* Nb3B2 (P4/mbm), +2.4% biaxial strain in (001), no Poisson relaxation: MACE-MPA-0 (machine-learned potential) energy relative to the unstrained cell 28.17 meV/atom, mean in-plane stress, positive in tension 13.70 GPa
* Ti2NbCo8Al (Fmmm), biaxially strained by -1% in the (001) plane: PET-OMAD-S (machine-learned potential) energy relative to the unstrained cell 2.232 meV/atom, mean in-plane stress, positive in tension -3.089 GPa
* LiMgIr4Sn4 (Pmm2), biaxially strained by -0.75% in the (001) plane: r2SCAN (remark: doubtful) energy relative to the unstrained cell 1.196 meV/atom
* ZrSnTe4 (Cmc2_1), +2.25% [010] uniaxial strain, lateral dimensions fixed: rev-vdW-DF2 energy relative to the unstrained cell 1.219 meV/atom, uniaxial stress, positive in tension 0.547 GPa